tetragonal Hf2Ge in I4/mcm, Au-on-Hf substitution, 1-in-16 replacement / DFT (r2SCAN) / substitutional energy: 2.14 eV
tetragonal MgLaPd2Ga in I-4m2, Ca-on-La substitution, 1-in-5 replacement / DFT (PBEsol) / substitutional energy: 0.35 eV
tetragonal Zr4ZnGa in I422, Al-on-Ga substitution, 1-in-4 replacement / r²SCAN+SOC / substitutional energy: 0.44 eV
Y5Rh2Ag in Fmmm, Mg substituting for Ag, 1 in 4 / DFT (r2SCAN) / substitutional energy: 0.72 eV
trigonal HfPt3Se6Te2 in P3m1, Bi-on-Se substitution (site 2 of 6), 1-in-18 replacement / HSE06+D3(BJ) / substitutional energy: 0.61 eV
monoclinic ordered Sn0.5Ge0.5Te in Pm, Pb-on-Ge substitution (site 2 of 2), 1-in-8 replacement / r²SCAN+rVV10+SOC (remark: doubtful: it includes the strain energy of another functional's geometry) / substitutional energy: -0.74 eV
hexagonal niobium diselenide in P63/mmc, Bi-on-Se substitution (site 2 of 2), 1-in-32 replacement / rev-vdW-DF2 (remark: doubtful: it includes the strain energy of another functional's geometry) / substitutional energy: 2.04 eV
orthorhombic HfTi4Mo3Si8 in Pmm2, As-on-Si substitution (site 2 of 4), 1-in-16 replacement / hybrid DFT (HSE06) / substitutional energy: 0.02 eV
YMn2Al2C in P4/mmm, Si substituting for C, 1 in 4 / DFT (PBEsol) / substitutional energy: -0.34 eV
In2Ga3AlAs6 in P-4m2, Sn substituting for Ga (site 2 of 2), 1 in 6 / DFT (PBEsol) / substitutional energy: 1.10 eV
rhombohedral ordered Cd0.5Zn0.5Te in R3m, Al-on-Zn substitution, 1-in-7 replacement / r²SCAN+D4 (remark: doubtful) / substitutional energy: 1.09 eV
L12 TiPd3, Li-on-Ti substitution, 1-in-8 replacement / hybrid DFT (HSE06) (remark: doubtful: it includes the strain energy of another functional's geometry) / substitutional energy: 0.50 eV
Mn2Ga5 in P4/mbm, Mo substituting for Mn, 1 in 12 / DFT (PBEsol) / substitutional energy: 0.13 eV
rhombohedral MoInF6 in R-3, W-on-Mo substitution, 1-in-4 replacement / DFT (r2SCAN) (remark: doubtful: it relaxed to a cell whose proportions differ from the given one's by over 8%) / substitutional energy: 1.58 eV
B2 VRu in Pm-3m, Lu substituting for V, 1 in 16 / r²SCAN+SOC / substitutional energy: -0.01 eV
beta-diniobium carbide in P-31m, Bi-on-Nb substitution, 1-in-18 replacement / DFT (LDA) (remark: doubtful: it includes the strain energy of another functional's geometry) / substitutional energy: 4.39 eV